Calculated properties

amorphous SiO2 with 4.1 OH per nm², band of the antisymmetric deformation of SiH3 bonded to O (2 modes per cell) at the reacting site before the step O-H* + O-SiH3* → (O)2SiH2* + H2 (earlier: SiH3(NiPr2) binds at O-H and loses NiPr2 as HNiPr2), 1.5 nm² cell by GGA-PBEsol (remark: such values missed their lab check in r2SCAN+rVV10; one small patch, and a learned potential made the glass) => harmonic wavenumber (intensity-weighted mean) 908 cm-1